## 0.25 ML O(hcp)/Ru(0001)-(2×2), surface Ru atom (bonded to 9 Ru, and to F of the adsorbate; 1.2 Å below the adsorbate-free surface's top heavy atom) beside reacted CF2 (split into CF (on Ru) and F (on Ru)), adsorption density 0.99 nm⁻²
r2SCAN ΔSCF on r2SCAN+rVV10 geometries results
remark: its lab check passed, but had no case like this; other products may be lower
Fermi-referenced Ru 3d5/2 XPS binding energy calibrated to a single measured peak: 279.76 eV
ΔE_B(Ru 3d5/2) relative to the substrate line: -0.23 eV
initial-state term of ΔE_B(Ru 3d5/2) relative to the substrate line: -0.16 eV
final-state contribution to the Ru 3d5/2 core-level shift relative to the substrate peak: -0.07 eV